* Fe3O2(BO3) [Pnma]: r²SCAN+U me*[010] 23 mₑ, electron mass parallel to the a-axis 44 mₑ
* RhIr5B4 [C2/m]: DFT-r2SCAN bulk modulus B0 304 GPa